Computed values

When Mg2In3 (R-3m) is calculated with TPSS (remark: doubtful: it includes the strain energy of another functional's geometry), the ΔE<sub>f</sub> is -0.06 eV per atom.

We ran GGA-PBEsol on tetragonal ZnRu<sub>3</sub>Nb<sub>8</sub> (#123) and found that its ΔE<sub>f</sub> is -0.10 eV per atom.